Calculated properties

According to BLYP, V5Ru4Pt in P4/mmm (remark: doubtful: it includes the strain energy of another functional's geometry) has an E_f of -0.22 eV atom⁻¹. According to PBEsol+DMFT, GdNi2P2 in I4/mmm (+1.6% uniaxial strain along [100]) has a largest local d moment surviving at long times in the paramagnet of 0.018 Bohr magnetons, a maximum instantaneous local moment of a d shell of 0.968 Bohr magnetons and a quasiparticle mass enhancement factor m*/m_b of 1.146.